DFT results

We ran GGA-PBE on a two-dimensional crystal of Ga₃Tl₃Se₄Te₂ (remark: doubtful) and found that its E_vac − E_CBM is 5.0 eV.
We ran PBE0 on a two-dimensional crystal of GaS and found that its E_vac − E_CBM is 3.3 eV.
We ran GGA-PBE on a two-dimensional crystal of GaTe (in-plane εxx = εyy = +1.6%) and found that its E_vac − E_CBM is 4.0 eV.
We ran LDA on a sheet of WMoS2Se2 (+1.5% biaxial strain in its plane) and found that its E_vac − E_CBM is 4.4 eV.